Simulation summary

Within optB88-vdW//rev-vdW-DF2, the surface reaction SiBr₂CH₃_ads → CH₃_ads + SiBr₂_ads over Mo(110) (remark: the same calculation in rev-vdW-DF2 missed its lab check; the path may rise further; only an estimate, as no saddle converged; further bonds break past the saddle) is found to have an activation barrier from the adsorbed reactant of 0.15 eV.
Within a collision-limit estimate on PBE0-D3(BJ) with Lindemann falloff, the gas-phase reaction SiH3N(C(CH3)(NCH(CH3)2))(CH(CH3)2) → SiH3N(C(CH3)(NCH(CH3)2))(CHCH3) + CH3 (remark: not checked against measurements) is found to have a log10 of an upper bound on the rate constant in s⁻¹ (300 °C, in 100 Pa of N2) of -7.9.
The reaction [C5H7O2]* + Hf(OiPr)4 → OiPr* + [C5H7O2]Hf(OiPr)3 (Hf(OiPr)4 = tetraisopropoxohafnium) at a full inhibitor layer of acetylacetone (enol) (bound by Hacac + NH2* → C5H7O2* + NH3; 3.4 per nm²), less one molecule per cell, on amorphous Si3N4 with 4.3 NH2 and 4.3 NH per nm² (1.16 nm² cell) was studied in ωB97M-V//r2SCAN+rVV10 (remark: not checked against measurements; its edge-sharing tetrahedra may be unusually reactive; one patch of a glass that a learned potential made; the slab has a lower form), where its transition-state energy (relative to the separated reactants) equals 1.50 eV, its reaction energy (from the separated reactants to the adsorbed products) equals -0.88 eV and its reaction energy (from the separated reactants to the separated products) equals -0.47 eV.
Within r2SCAN+rVV10//rev-vdW-DF2, the reaction MoO₂Cl₂(gas) + 5 SiH₂Cl₂(gas) ⟶ MoSi₂(solid) + 3 SiCl₂(gas) + 6 HCl(gas) + 2 H₂O(gas) (remark: this method missed its lab check, putting depositions too far uphill) is found to have an electronic reaction energy of 7.05 eV, a reaction free energy with each gas at 1 bar (200 °C) of 3.93 eV, a reaction free energy with each gas at 1 bar (300 °C) of 3.27 eV and a reaction free energy with each gas at 1 bar (400 °C) of 2.62 eV.
Interstitial N in wurtzite ZnO (P63mc) (in the lowest form on its migration path) was studied in DFT (r2SCAN) (remark: a rival form or path lies close; the supercell may bias an open shell's anisotropy; not checked against measurements), where its lowest principal value of the elastic dipole (positive if it expands the crystal) (charge +1, Fermi level at the valence band top) equals 12.6 eV, its middle principal value of the elastic dipole (positive if it expands the crystal) (charge +1, Fermi level at the valence band top) equals 13.0 eV and its highest principal value of the elastic dipole (positive if it expands the crystal) (charge +1, Fermi level at the valence band top) equals 15.7 eV.
HCN adsorbed on Si-terminated ZrSi2(021) (axes c < a < b) was studied in detailed balance with unit sticking on RPBE//rev-vdW-DF2 (remark: the same calculation in rev-vdW-DF2 missed its lab check on binding energies), where its log10 of the desorption rate constant in s⁻¹ (200 °C) equals 7.6, its log10 of the desorption rate constant in s⁻¹ (300 °C) equals 9.3 and its log10 of the desorption rate constant in s⁻¹ (400 °C) equals 10.4.
CHNH₂* on Si-terminated NiSi₂(111) was studied in rev-vdW-DF2, where its shortest bond from adsorbate C to surface Si equals 1.85 Å, its C-H bond length within the adsorbate equals 1.10 Å, its C-N bond length within the adsorbate equals 1.33 Å and its longest N-H bond length within the adsorbate equals 1.03 Å.
gaseous GaF2(OH) (name: difluoro(hydroxo)gallium) was studied in binary-encounter-Bethe (BEB) theory on Hartree-Fock orbitals with an ωB97M-V threshold (remark: not checked against measurements), where its total electron-impact ionization cross section at 15 eV equals 0.104 Å², its total electron-impact ionization cross section at 20 eV equals 0.817 Å², its total electron-impact ionization cross section at 30 eV equals 2.63 Å², its total electron-impact ionization cross section at 50 eV equals 4.64 Å², its total electron-impact ionization cross section at 70 eV equals 5.55 Å² and its total electron-impact ionization cross section at 100 eV equals 6.00 Å².
Within rev-vdW-DF2, substitutional I at a site 2.3 Å below the Pd(111) surface is found to have a height of I above the clean surface's top atoms of -2.02 Å, a displacement of I from the lattice site of 0.24 Å, a distance from I to the nearest Pd of 2.72 Å, a Bader charge of I of 0.46 e and a largest displacement of a host atom of 0.17 Å.
Within DFT (r2SCAN), the Vac_Ag–Ti_Ag pair in Ag (Fm3̄m, cubic) (in the lowest form on its migration path) (remark: a rival form or path lies close; a doubtful electronic state; the same calculation in PBEsol missed its lab check) is found to have a lowest principal value of the elastic dipole (positive if it expands the crystal) of -3.3 eV, a middle principal value of the elastic dipole (positive if it expands the crystal) of -3.1 eV and a highest principal value of the elastic dipole (positive if it expands the crystal) of -3.1 eV.
gaseous Zn(NCO)2⁻ (doublet, anion of: bis(isocyanato)zinc) was studied in ωB97X-D3(BJ), where its Hirshfeld charge on the Zn atom equals 0.20 e, its Hirshfeld charge on each isocyanato ligand equals -0.60 e, its Hirshfeld spin population on the Zn atom equals 0.81 and its Hirshfeld spin population on each isocyanato ligand equals 0.09.
Within DD-r2SCAN, the point defect Br_O in low quartz (SiO₂) (in its lowest form at each charge) (remark: not checked against measurements) is found to have a lowest principal value of the elastic dipole (positive if it expands the crystal) (charge +1, Fermi level at the valence band top) of 1.2 eV, a middle principal value of the elastic dipole (positive if it expands the crystal) (charge +1, Fermi level at the valence band top) of 3.3 eV and a highest principal value of the elastic dipole (positive if it expands the crystal) (charge +1, Fermi level at the valence band top) of 10.4 eV.